First-principles data

We ran AFQMC on the volume (with the RPA's size correction and r²SCAN's curve) on BeWN2 (P6_3mc, hexagonal) and found that its bulk modulus by AFQMC is 292 GPa and its volume by AFQMC is 8.80 Å³ per atom. When Na2Mg3F8 (C2/m, monoclinic) is calculated with AFQMC on the volume (with the RPA's size correction), the bulk modulus by AFQMC is 57 GPa, the volume by AFQMC is 12.52 Å³ per atom and the correction by AFQMC to the volume is 1.0 %.